| formula | symmetry | system | functional | remark | density of states within about 0.2 eV of the Fermi level [states/eV per atom] |
|---|---|---|---|---|---|
| pyrite palladium diselenide | - | (010) face, 9.5 Å slab | DFT (PBE) | - | 0.409 |
| Y$_2$Pd$_2$Pb | #127 | - | DFT-LDA | doubtful | 0.560 |
| B1 scandium monoantimonide | - | (001) face, 8.8 Å slab | RPBE | - | 0.164 |
| In | P63/mmc | (10-10) surface, 11.6 Å film | revPBE+D3(BJ) | - | 0.470 |